{"compound": "(11-20) hexagonal TaMoC2 surface", "space_group": "No. 187", "system": "8.9 Å thick", "method": "r²SCAN", "surface energy [J/m²]": 3.1}
{"compound": "monoclinic Hf3Nb2C5", "space_group": "No. 12", "system": "neutral Hf antisite on the Nb site, 30-atom cell, chemical potentials of the pure elements", "method": "r²SCAN", "energy of formation [eV]": -0.9}
{"compound": "rhombohedral Mg5S4Te", "space_group": "No. 166", "method": "GGA-PBE", "electronic DOS in a window of about ±0.2 eV centered on the Fermi energy [states/eV per atom]": 0.038}
{"compound": "trigonal Si3Ge2Sn", "space_group": "No. 156", "system": "P substitutional on Ge (next to 4 Si), +1% biaxial strain in the (0001) plane (indexed on the ordered cell), 1 in 8", "method": "GGA-PBEsol", "remark": "doubtful: the moment doesn't fit the electron count, so bands are partly filled on this k-mesh", "total spin moment per cell [μ_B]": 0.511, "maximum local spin moment [μ_B]": 0.023}